We ran optB88-vdW//rev-vdW-DF2 on the reaction Rh(CH2CHCHCH)(Cp)* → Rh(Cp)* + CH2CHCHCH* on Rh(100) (remark: this method puts whole depositions too far uphill; an adsorbate's ring lies on the surface, and has nearly left its metal) and found that its energy of reaction with all species adsorbed separately is -0.22 eV.